First-principles data

According to DFT-r2SCAN, manganese(II) metasilicate (MnSiO3) (R-3) (remark: doubtful) has a m_h* (harmonic average over directions) of 4.488 m_e.

At the DFT-r2SCAN level, ordered NaCd0.5Zn1.5Al0.5Ga0.5Se4 (P1) (on the lattice of Na2CdZn3AlGaS8) (remark: doubtful: this method may have relaxed the cell to another structure than the given one; without LO-TO splitting) shows a highest phonon wavenumber at q = 0 (without LO–TO splitting) of 422 cm^-1.

At the MACE-MPA-0 (machine-learned potential) level, As1 Bi3 Nb3 Ta1 (Pmm2) (+1.2% uniaxial strain along [010]) shows a total energy per atom referenced to zero strain of 0.538 meV per atom and a uniaxial tensile stress (negative in compression) of 0.666 GPa.

At the RPA@r2SCAN level, CaYNO (P4/mmm) shows a heat of formation of -2.52 eV/atom.

According to HSE06+D3(BJ), In1 Sb1 Se1 Te2 (C2/m) (on the lattice of BiSbSeTe2) has a calculated minimum vertical band gap of 0.328 eV.

According to PET-OMAD-S (machine-learned potential), Au2 La1 Nb1 Ta1 (I-4m2) has a heat of formation of -0.11 eV/atom.

According to mBJ, Cr1 F6 Zn1 (R-3) has a net spin moment of 0.25 Bohr magnetons per atom.

According to HISS, Ca2 Si3 (Immm) has an electronic density of states near the Fermi level (within about 0.2 eV) of 0.300 states/eV per atom.

At the MACE-MPA-0 (machine-learned potential) level, TiZrCu (I4mm) shows a heat of formation of -0.11 eV/atom.

According to DFT-PBEsol, ordered Mg0.2Cd0.4Zn0.4O (Imm2) has a shear sound speed (polycrystalline) of 2.191 km s⁻¹ and a θ_D from elastic constants of 311.0 K.

At the DFT-HSE06 level, Cr1 O2 Sn1 (P63/mmc) (-0.75% biaxial strain in the (11-20) plane) shows a calculated band-gap energy of 0.00 eV.

At the BEEF-vdW level, Ag2 Al1 Ca3 (Cmmm) shows an electronic density of states near the Fermi level (within about 0.2 eV) of 0.580 states/eV per atom.

According to N12, Tl2LiYI6 (Fm-3m) (remark: without LO-TO splitting) has a highest phonon wavenumber at q = 0 (without LO–TO splitting) of 220 cm^-1.

According to DFT-PBEsol, ordered Na0.5Li0.5AuF4 (C2/m) (remark: without LO-TO splitting) has a highest phonon wavenumber at q = 0 (without LO–TO splitting) of 597 cm^-1.

According to DFT-HSE06, Tl2ZrF6 (P-3m1) (at 7.5 GPa) has a calculated minimum vertical band gap of 6.017 eV.

According to r2SCAN+rVV10, boron nitride (BN) (Fmm2) (+2.25% shear strain between [001] and [100]) has a lowest ω_opt(Γ) (< 0 if imaginary) of 767.5 cm^-1.